Computed values

According to rev-vdW-DF2, a 4-atom Re cluster on the hydroxylated α-Al2O3(0001) surface (bridging OH density 15.3 nm⁻²) (most stable configuration found, no reaction with the surface) (remark: the same calculation in r2SCAN+rVV10 missed its lab check; may include a change of the surface itself) has an energy to remove one atom from the cluster as an isolated adatom of 5.10 eV. According to r²SCAN+rVV10, In_5 on clean Ge(100)-p(2×2) with buckled dimers (most stable configuration found, no reaction with the surface) (remark: this method missed its lab check; may include a change of the surface itself; the flat form isn't level) has an energy to remove one atom from the cluster as an isolated adatom of 0.38 eV.